With r2SCAN meta-GGA, we obtain for a two-dimensional crystal of ordered Hf$_{0.75}$Zr$_{0.25}$S$_{0.5}$SeTe$_{0.5}$ a mixing energy relative to isostructural Hf$_{2}$SSe$_{2}$Te and Zr$_{2}$SSe$_{2}$Te sheets of -0.251 meV/atom.
With optB88-vdW, we obtain for a two-dimensional crystal of ordered Hf$_{0.5}$Zr$_{0.5}$S$_{0.5}$SeTe$_{0.5}$ (remark: doubtful: it includes the strain energy of another functional's geometry) a mixing energy relative to isostructural Hf$_{2}$SSe$_{2}$Te and Zr$_{2}$SSe$_{2}$Te sheets of -1.606 meV/atom.